First-principles data

crystal & case & method & remark & Vineyard attempt frequency along [-110] [THz] & abs(ν‡), imaginary mode at the transition state, along [-110] [THz] \\
\hline
the Al adatom on La-terminated C15 Al2La(331) & ideal cut, lowest-energy termination & r²SCAN & not checked against measurements; uses lower magnetic states in which it wasn't relaxed; this ideal face wouldn't be stable in equilibrium & 4.4 & 1.5 \\